Simulation summary

Within r2SCAN on r2SCAN+rVV10 geometries, a surface Ta atom (bonded to 2 H and 10 Ta, and to Si of the adsorbate; 0.2 Å above the adsorbate-free surface's top heavy atom) beside the adsorbed product of the step SiH4 → SiH3* + H* on bare Ta(110) (coverage 0.81 per nm²) (remark: the product may have lower forms) is found to have a Q_Bader of Ta (ground state) of 0.48 e and a Bader charge of Ta with the core hole (hole charge included) of -0.28 e.
Within r2SCAN on r2SCAN+rVV10 geometries, a surface Ta atom (bonded to 5 N, and to O of the adsorbate; 0.3 Å below the adsorbate-free surface's top heavy atom) beside reacted MoOCl4 (split into Cl4Mo (on N and Ta) and O (on Ta)) on uncovered, distorted (100) face of TaN in its cubic phase (adsorbed at an areal density of 0.65/nm²) (remark: the thin slab distorts; the surface is metastable, as it has a lower form; other products may be lower) is found to have a Q_Bader of Ta (ground state) of 2.44 e and a Bader charge of Ta with the core hole (hole charge included) of 2.01 e.